| formula | symmetry | method | result |
|---|---|---|---|
| ordered MgSe0.8Te0.2 | R3m, rhombohedral | SevenNet-0 (machine-learned potential) | elastic constant C44 14.36 GPa; Poisson's ratio (Hill average) 0.324; longitudinal speed of sound in a polycrystal 4.446 km/s; transverse speed of sound in a polycrystal 2.269 km/s; elastic Debye temperature 248.4 K |
| CuNaS | P63/mmc, hexagonal | vdW-DF2 | elastic constant C44 10.45 GPa; Poisson's ratio (Hill average) 0.304; longitudinal speed of sound in a polycrystal 4.349 km/s; transverse speed of sound in a polycrystal 2.306 km/s; elastic Debye temperature 285.4 K |
| Ti4WRu | P4/mmm | MACE-MPA-0 (machine-learned potential) | elastic constant C44 38.09 GPa; Poisson's ratio (Hill average) 0.357; longitudinal speed of sound in a polycrystal 5.001 km/s; transverse speed of sound in a polycrystal 2.355 km/s; elastic Debye temperature 314.2 K |
| CdCaAsH | P63mc, hexagonal | SevenNet-0 (machine-learned potential) | elastic constant C44 21.13 GPa; Poisson's ratio (Hill average) 0.290; longitudinal speed of sound in a polycrystal 3.882 km/s; transverse speed of sound in a polycrystal 2.111 km/s; elastic Debye temperature 256.3 K |
| Sn7Se5Te2 | R-3m, rhombohedral | PET-MAD-S 1.6 (machine-learned potential) | elastic constant C44 36.88 GPa; Poisson's ratio (Hill average) 0.277; longitudinal speed of sound in a polycrystal 3.549 km/s; transverse speed of sound in a polycrystal 1.971 km/s; elastic Debye temperature 213.2 K |
| HgCd5Se3Te3 | P3m1, trigonal | GGA-PBEsol | elastic constant C44 11.59 GPa; Poisson's ratio (Hill average) 0.364; longitudinal speed of sound in a polycrystal 3.217 km/s; transverse speed of sound in a polycrystal 1.488 km/s; elastic Debye temperature 158.6 K |
| Al2Co3Ti | P4/mmm, tetragonal | PET-OMat-S (machine-learned potential) | elastic constant C44 104.9 GPa; Poisson's ratio (Hill average) 0.308; longitudinal speed of sound in a polycrystal 6.509 km/s; transverse speed of sound in a polycrystal 3.425 km/s; elastic Debye temperature 495.5 K |
| Pb3Y6O2 | I4/mmm, tetragonal | MACE-MPA-0 (machine-learned potential) | elastic constant C44 20.82 GPa; Poisson's ratio (Hill average) 0.288; longitudinal speed of sound in a polycrystal 3.566 km/s; transverse speed of sound in a polycrystal 1.946 km/s; elastic Debye temperature 220.4 K |
| BeCd2ZnTe4 | I-4 | PET-MAD-S 1.6 (machine-learned potential) | elastic constant C44 27.53 GPa; Poisson's ratio (Hill average) 0.304; longitudinal speed of sound in a polycrystal 3.578 km/s; transverse speed of sound in a polycrystal 1.900 km/s; elastic Debye temperature 203.9 K |
| Pb4SSe2Te | R3m | PET-MAD-S 1.6 (machine-learned potential) | elastic constant C44 37.15 GPa; Poisson's ratio (Hill average) 0.289; longitudinal speed of sound in a polycrystal 3.137 km/s; transverse speed of sound in a polycrystal 1.708 km/s; elastic Debye temperature 182.1 K |
| AuNiSb | F-43m | HSE06 hybrid DFT | elastic constant C44 17.83 GPa; Poisson's ratio (Hill average) 0.427; longitudinal speed of sound in a polycrystal 3.580 km/s; transverse speed of sound in a polycrystal 1.274 km/s; elastic Debye temperature 164.1 K |
| Cu6PdRh | P4/mmm, tetragonal | PET-OMat-S (machine-learned potential) | elastic constant C44 84.08 GPa; Poisson's ratio (Hill average) 0.356 |
| ZnCo2Y | R3m, rhombohedral | PET-OMat-S (machine-learned potential) | elastic constant C44 35.59 GPa; Poisson's ratio (Hill average) 0.300; longitudinal speed of sound in a polycrystal 4.639 km/s; transverse speed of sound in a polycrystal 2.479 km/s; elastic Debye temperature 320.5 K |
| In3CuLu | I4mm, tetragonal | PET-MAD-S 1.6 (machine-learned potential) | elastic constant C44 20.20 GPa; Poisson's ratio (Hill average) 0.337; longitudinal speed of sound in a polycrystal 3.493 km/s; transverse speed of sound in a polycrystal 1.733 km/s; elastic Debye temperature 206.5 K |
| ZnCN2 | R-3m | GGA-PBEsol | elastic constant C44 10.09 GPa; highest zone-centre vibration of the computed cell 2084 cm⁻¹; Poisson's ratio (Hill average) 0.380 |
| barium hexafluorohafnate | R-3m, rhombohedral | PET-MAD-S 1.6 (machine-learned potential) | elastic constant C44 16.26 GPa; Poisson's ratio (Hill average) 0.317; longitudinal speed of sound in a polycrystal 3.918 km/s; transverse speed of sound in a polycrystal 2.030 km/s; elastic Debye temperature 271.9 K |